| compound | space group | method | result |
|---|---|---|---|
| triclinic C17H19N | P-1 | r²SCAN+rVV10 | electron mass (along a) 1.2 m_e; electron mass (normal to the ac plane) 4.4 m_e; electron mass (at 3° from c) 7.9 m_e |
| monoclinic Na2Zn3SnP4 | Cm | r2SCAN | electron mass (along b) 0.11 m_e; electron mass (at 7° from c) 0.17 m_e; electron mass (at 7° from the normal to the bc plane) 1.2 m_e |
| tetragonal MgAl2SiN4 | I-42m | r2SCAN | electron mass (in the ab plane) 0.38 m_e; electron mass (along c) 0.45 m_e |
| orthorhombic C10H10N4 | P21212 | r²SCAN+rVV10 | electron mass (along c) 3.4 m_e; electron mass (along a) 14 m_e; electron mass (along b) 16 m_e |
| trigonal KAgNiCl6 | P312 | r²SCAN+U+rVV10 | electron mass (in the ab plane) 8.0 m_e |
| orthorhombic RbTlSbF5 | Cmcm | r2SCAN | electron mass (along b) 0.61 m_e; electron mass (along a) 0.95 m_e; electron mass (along c) 1.6 m_e |
| monoclinic BiCdO2F | P21/m | r²SCAN+rVV10 | electron mass (at 8° from a) 0.66 m_e; electron mass (along b) 1.0 m_e; electron mass (at 8° from the normal to the ab plane) 1.3 m_e |
| Rb4YPu3O12 | I4/mmm | r2SCAN | electron mass (in the ab plane) 13 m_e; electron mass (along c) 15 m_e |
| Ag5AuF4 | Cm | r2SCAN | electron mass (at 15° from c) 0.27 m_e; electron mass (at 15° from the normal to the bc plane) 0.83 m_e; electron mass (along b) 6.9 m_e |
| monoclinic C3H3F3LiNO3S | P21/c | r²SCAN+rVV10 | electron mass (at 7° from [10−1]) 7.3 m_e; electron mass (along b) 14 m_e; electron mass (at 23° from a) 15 m_e |
| monoclinic InAtBr | Cm | r²SCAN+rVV10 | electron mass (along b) 0.66 m_e; electron mass (at 2° from a) 1.1 m_e; electron mass (at 2° from the normal to the ab plane) 1.5 m_e |
| monoclinic EuFe2Br8 | C2/m | r²SCAN+U+rVV10 | electron mass (along c) 1.4 m_e; electron mass (along b) 42 m_e |